Simulation summary

r2SCAN with HSE06 band edges predicts that nitrogen on the oxygen site in GeNb2O6 (Cc) (4a (0.06, 0.08, 0.29), allowed μi giving the lowest defect ΔHf) has a defect formation energy E^f for a mid-gap Fermi level of 1.99 eV. r2SCAN+rVV10 predicts that the (001) surface of HgIn2Te2 (P2_1/m) (top layer Hg, then InTe) has a mean in-plane tensile surface stress of 0.5 N/m. DFT-r2SCAN predicts that the (100) surface of MgSiP2 (Pna2_1) (top layer P, then Mg) has a Δz of surface P (positive away from the slab center) of 0.24 Å. DFT-HSE06 gives the germanium-germanium pair (Ge(Y)–Ge(Y)) in C-type Y2O3 a μ_spin(q = +2) of 0 Bohr magnetons, a μ_spin(q = 0) of 0 Bohr magnetons and a μ_spin(q = -2) of 0 Bohr magnetons. r2SCAN with HSE06 band edges gives hydrogen in an interstitial position in roterbärite (BiCuPdSe3) (Δμ at the growth limit of lowest defect ΔHf) (remark: further charges may be stable) a defect formation energy of the +1 charge state for EF at the valence band edge of 0.74 eV and a defect formation energy of the -1 charge state for EF at the valence band edge of 2.60 eV. r2SCAN with HSE06 band edges gives a vacant zirconium site in Pb4Zr3TiO12 (P1) (site 1a: 0.14 0.69 0.37) an unpaired-electron count n_unp at a net charge of +4 of 0.00, an unpaired-electron count n_unp at a net charge of +1 of 1, an unpaired-electron count n_unp at a net charge of -1 of 1, an unpaired-electron count n_unp at a net charge of -2 of 0.00 and an unpaired-electron count n_unp at a net charge of -4 of 0.00. DFT-HSE06 predicts that the fluorine-silicon pair (F(i)–Si(In)) in bixbyite In2O3 (Ia-3) (remark: Si_In–F_i(0) is lower with its parts further apart; Si_In–F_i can rearrange into a lower defect; F_i can rearrange into a lower defect) has an Eb (positive = bound) for (Si(In)-F(i))[0] from Si(In)[+] + F(i)[-] of 0.57 eV. r2SCAN+rVV10 with HSE06 band edges predicts that tellurium on the phosphorus site in ZB InP (Δμ at the growth limit of lowest defect ΔHf) (remark: further charges may be stable) has a defect formation energy of the +1 charge state for EF at the valence band edge of -0.57 eV and a defect formation energy of the 0 charge state for EF at the valence band edge of 0.84 eV. DFT-r2SCAN predicts that the (100) surface of BaCaSn3 (Cmce) (top layer 2 Ca, then Ba) has a vacuum work function of 2.05 eV. r2SCAN+rVV10 with HSE06 band edges predicts that MgHg2S3 (Imm2) has a depth of the n-type pinning level below EC of -0.37 eV. DFT-r2SCAN gives the (101) surface of chalcopyrite-type CuPN2 (top layer half a layer of Cu, then N, from the bulk band edges) an electron affinity (EA) of 3.58 eV. r2SCAN with HSE06 band edges predicts that Te on Cu's site in Cu10Te4S13 (Cm) (site 2a at 0 0 0) has a 0–0 transition energy for electron capture starting from charge state +1 of 0.78 eV, a Franck-Condon shift dFC for capture of an electron by a center of charge +1 of 0.44 eV, a mean phonon energy ħω for electron capture at q = +1 of 15 meV, a lower bound on the electron–phonon coupling strength (Huang–Rhys S) for electron capture at defect charge +1 of 30.4 and a classical barrier height Eb for radiationless electron capture at defect charge +1 of 0.06 eV. DFT-r2SCAN predicts that the (011) surface of Ba2RhPdIn6 (Immm) (top layer Ba, then In) has a vacuum work function of 3.19 eV. DFT-HSE06 predicts that the hydrogen-fluorine pair (H(i)–F(O)) in ZrSiO4 (I4_1/amd) has a transition level (2+/0) above Ev of 3.96 eV, a transition level (2+/0) below Ec of 2.49 eV, an acceptor level (0/-) above Ev of 6.00 eV, an acceptor level (0/-) below Ec of 0.45 eV, a double acceptor level (-/2-) above Ev of 6.19 eV and a double acceptor level (-/2-) below Ec of 0.27 eV. DFT-r2SCAN predicts that the (100) surface of tetragonal GeO2 (top layer O, then Ge, from the bulk band edges) has an electron affinity (EA) of 6.12 eV. DD-RSH-CAM gives lead on the bismuth site in NdBi2O4Br (P4/mmm) (remark: 4f levels left out) a donor level (+/0) above Ev of 0.61 eV, a donor level (+/0) below Ec of 2.07 eV, an acceptor level (0/-) above Ev of 0.79 eV and an acceptor level (0/-) below Ec of 1.89 eV. DFT-r2SCAN gives a self-trapped hole in chalcopyrite BeSnAs2 (I-42d) (remark: no self-trapped carrier was found) an energy gain of the trapped state over the delocalized state of 0.00 eV. DFT-HSE06 gives Ge on Ga's site next to S on O's site in beta-Ga2O3 (C2/m) a μ_spin(q = +3) of 0 Bohr magnetons and a μ_spin(q = +1) of 0 Bohr magnetons. r2SCAN with HSE06 band edges predicts that Hg vacancy in HgZnS2 (Cm) (site 2a at 0 0 0) (remark: further charges may be stable) has a transition level (4+/2+) above Ev of 0.03 eV, a transition level (4+/2+) below Ec of 1.49 eV, a transition level (2+/0) above Ev of 0.44 eV, a transition level (2+/0) below Ec of 1.08 eV, a transition level (0/2-) above Ev of 0.60 eV and a transition level (0/2-) below Ec of 0.92 eV. r2SCAN+rVV10 predicts that NbS2 (R3m) has a layer thickness d (between outermost atomic centres) of 3.12 Å, a monolayer strain on release from the crystal of 0.0 %, a d_interlayer (bulk) of 6.13 Å and a minimum interatomic separation between neighbouring layers of 3.57 Å. r2SCAN with HSE06 band edges predicts that cobalt on the tin site in Cu2CdSnSe2S2 (C2) (Δμ at the growth limit of lowest defect ΔHf) has a defect formation energy E^f for a mid-gap Fermi level of 1.07 eV. DFT-HSE06 predicts that vanadium on the magnesium site in Mg2In2Se5 (P-3m1) has a donor level (+/0) above Ev of 0.96 eV and a donor level (+/0) below Ec of 0.48 eV. DD-RSH-CAM gives Zn vacancy in ZnAlAsSe (R3m) (remark: further charges may be stable) a double acceptor level (-/2-) above Ev of 1.33 eV and a double acceptor level (-/2-) below Ec of 1.51 eV. r2SCAN+rVV10 with HSE06 band edges predicts that In vacancy in MgInAlTe4 (I-4) (in the growth that favours it most) (remark: further charges may be stable) has a defect formation energy E^f for a mid-gap Fermi level of 1.73 eV.